Simulation summary

Task: estimate the DFT (r2SCAN) result for cubic Ba3Mg4Zn4 (I-43m, no. 217).
Answer: cohesive energy 1.81 eV/atom, density of states at the Fermi level 0.83 per eV per atom, bare Sommerfeld coefficient 21.6 mJ/(mol K²) and density 3.97 g/cm3